## bcc W(110)/TiN(111)/bcc W(110) junction with 3 atomic layers of N-terminated rock-salt TiN, bottom-up layer order, 10:9:10 surface-cell ratio, up to 1.3% applied strain, close-packed rows parallel
r2SCAN results
remark: an idealized interface
Q_Bader/A of the lower W: 10.4 e/nm²
areal Bader charge density of the TiN: -20.9 e/nm²
net sheet charge density of the upper W (Bader partitioning): 10.4 e/nm²